Calculations on monoclinic Sb₄S₂SeTe₃ [Cm] with r2SCAN+D3(BJ) yield a conduction-band effective mass of 0.54 m0.
With r2SCAN+rVV10, we obtain for orthorhombic Ba₄AsBr₅ [Immm] a conduction-band effective mass of 0.48 m0.
Calculations on Sr2AlGeAs [P21/m] with r2SCAN yield a conduction-band effective mass of 0.42 m0.
With mBJ, we obtain for tetragonal MgCuAgTiS₄ [I4̄] a conduction-band effective mass of 1.23 m0.
Calculations on Ga5P4As [I-4m2] with PBEsol (remark: doubtful) yield a conduction-band effective mass of 0.29 m0.
With r2SCAN, we obtain for rutile HfO2 [P42/mnm] a conduction-band effective mass of 0.77 m0.
Calculations on tetragonal SbH₄I [P4/nmm] with vdW-DF3-opt2 yield a conduction-band effective mass of 0.56 m0.
Calculations on orthorhombic Li₂SOH₂ [Pmn2₁] with AK13 yield a conduction-band effective mass of 0.95 m0.
With r2SCAN, we obtain for cubic Ca₄Po₃Te [Pm3̄m] a conduction-band effective mass of 0.36 m0.
Calculations on cubic Cu₃InTiSe₄ [P4̄3m] with WC yield a conduction-band effective mass of 0.89 m0.
Calculations on HgAlGaSe2 [C2/m] with PBEsol (remark: doubtful) yield a conduction-band effective mass of 0.26 m0.
With r2SCAN, we obtain for monoclinic Ba₂MgAl₂As₄ [C2/m] a conduction-band effective mass of 0.33 m0.